Simulation summary

Q: What does OFR2 give for Ba6InGaO10 in No. 121 ((001) biaxial strain, ε = -1.5%)?
A: The density of states within about 0.4 eV of the Fermi level is 1.066 states/eV per atom.

Task: estimate the DFT-r2SCAN result for PbWF6 in No. 148.
Answer: lowest optical phonon at the zone centre (negative if imaginary) 70.50 cm⁻¹

Q: What does DFT-r2SCAN give for VCu7 in No. 225?
A: The lowest optical phonon at the zone centre (negative if imaginary) is 104.8 cm⁻¹.

In the lab, AgNCO (P21/m) shows a formation enthalpy of -95.4 kJ/mol.
Q: What does r2SCAN+D3(BJ) give for AgNCO in P21/m?
A: The formation energy is -0.30 eV/atom.

Task: estimate the DFT-PBEsol result for ilmenite-type zinc metatitanate (+0.75% strain applied along the [0001] axis).
Answer: lowest optical phonon at the zone centre (negative if imaginary) 133.2 cm⁻¹, mean electronic relative permittivity 5.887, long-wavelength refractive index (mean over directions) 2.426 and birefringence (extraordinary less ordinary index) -0.228

Task: estimate the WC result for NaAlAsH in No. 186.
Answer: volume 18.7 Å³/atom

Task: estimate the DFT-r2SCAN result for Ag7Si in No. 225.
Answer: density of states within about 0.2 eV of the Fermi level 0.236 states/eV per atom

Task: estimate the DFT-HSE06 result for ZrCr2Mn in F-43m.
Answer: computed band gap 0.00 eV

Q: What does HSE06+D3 give for ordered Si0.75Ge0.25Cl2 in No. 6?
A: The density is 2.042 g/cm³, the mean distance to the nearest neighbour is 2.065 Å, the lattice constant a is 6.795 Å, the lattice constant b is 4.026 Å, the lattice constant c is 13.09 Å and the β of the conventional cell is 90.58 °.

Task: estimate the EV93 result for In3Al2P2As3 in No. 160 (remark: doubtful).
Answer: mean electronic relative permittivity 9.586 and long-wavelength refractive index (mean over directions) 3.096

Task: estimate the PBEsol+D3(BJ) result for cubic magnesium peroxide ((001) biaxial strain, ε = -1%).
Answer: lowest optical phonon at the zone centre (negative if imaginary) 214.0 cm⁻¹, mean electronic relative permittivity 3.055 and long-wavelength refractive index (mean over directions) 1.748

Q: What does DFT-PBEsol give for Pb5SnTe6 in No. 12?
A: The computed smallest direct gap is 0.390 eV.